With HSE, we obtain for CdGa4Sb4S [R3m] a calculated direct gap E_g,dir of 0.764 eV.

With HSE03, we obtain for a two-dimensional structure of monoclinic thiodithiazyl dichloride [P2_1, no. 4] (3L) a calculated electronic band gap of 2.16 eV.

Calculations on gold incorporated on the palladium sublattice (Au_{Pd}) in tetragonal PdV7 [I4/mmm, no. 139] (1-in-4 replacement) with r2SCAN+rVV10 yield an average DOS within approximately ±0.4 eV of the Fermi level of 0.985 states/eV per atom.

With r²SCAN, we obtain for gallium incorporated on the iron sublattice (Ga_{Fe}) (site 5 of 7) in orthorhombic NiPt2Co2Fe11 [Pmm2, no. 25] (1-in-22 replacement) an average DOS within approximately ±0.4 eV of the Fermi level of 0.601 states/eV per atom, a spin polarisation near the Fermi level of -53.12 %, a net spin magnetization integrated over the cell of 72.07 μ_B and a maximum local spin moment of 3.153 μ_B.

With r²SCAN, we obtain for orthorhombic Nb2TaSi6(001) [C222, no. 21] (19.7 Å thin film) a calculated electronic band gap of 0.00 eV.

With r²SCAN, we obtain for Hf3CoPt2Ge3 [Amm2] an average DOS within approximately ±0.4 eV of the Fermi level of 0.527 states/eV per atom and a mixing enthalpy with respect to P-62m HfPtGe and P-62m HfCoGe of 6.558 meV per atom.

With r²SCAN, we obtain for a neutral vacant phosphorus site (Va_{P}) (site 2 of 3) in rhombohedral In8P3As5 [R3m, no. 160] (48-atom supercell) an average outward displacement of the defect's nearest neighbors of -0.172 Å and a maximum host-atom displacement of 0.478 Å.

Calculations on tetragonal PbSr4S5(100) [I4/mmm, no. 139] (8.4 Å thin film) with HSE yield a calculated direct gap E_g,dir of 2.610 eV.

Calculations on silver incorporated on the gold sublattice (Ag_{Au}) in hexagonal CuAuBa [P-6m2, no. 187] (1-in-8 replacement) with PET-OMat-S (machine-learned potential) yield a substitution energy E_sub of 0.85 eV.

Calculations on monoclinic Bi2ScS4Cl [C2/m, no. 12] with GGA-PBEsol (remark: doubtful: it relaxed to a cell whose proportions differ from the given one's by over 8%) yield a hole eff. mass (directional harmonic avg.) of 0.627 m_e, a shear modulus (VRH average) of 31.68 GPa, a modulus of elasticity (Hill average) of 79.17 GPa, a Poisson's ratio ν_H in the Hill approximation of 0.250 and a speed of sound (longitudinal, polycrystalline) of 4.028 km/s.

Calculations on tetragonal CuPt3Co2 [P4/mmm, no. 123] with PBEsol+SOC yield an average DOS within approximately ±0.2 eV of the Fermi level of 0.937 states/eV per atom, a maximum local spin moment of 1.900 μ_B and a magnitude of the largest atomic orbital magnetic moment of 0.087 μ_B.

Calculations on a two-dimensional structure of uranyl metaborate with HSE yield a calculated widest DOS gap near the Fermi level E_F of 4.969 eV and a calculated occupied-unoccupied gap of 4.969 eV.

With optB88-vdW, we obtain for iridium incorporated on the tantalum sublattice (Ir_{Ta}) in 6H-Ta2Ba4O9 [P6_3/m, no. 176] (1-in-4 replacement) (remark: doubtful: it includes the strain energy of another functional's geometry) a substitution energy E_sub of 8.54 eV.

With GGA-PBEsol, we obtain for monoclinic V4O9Br [Cm, no. 8] (close dopant pair) a calculated widest DOS gap near the Fermi level E_F of 1.510 eV and a calculated occupied-unoccupied gap of 0.000 eV.

Calculations on BaCaGe [Pnma] with HISS+SOC yield a calculated widest DOS gap near the Fermi level E_F of 0.817 eV and a calculated occupied-unoccupied gap of 0.817 eV.

With HSE, we obtain for a neutral vacant silver site (Va_{Ag}) in tetragonal Ag4Br3I [I-42m, no. 121] (32-atom simulation cell, with respect to the elemental phases) (remark: doubtful: it includes the strain energy of another functional's geometry) a formation enthalpy of 1.63 eV.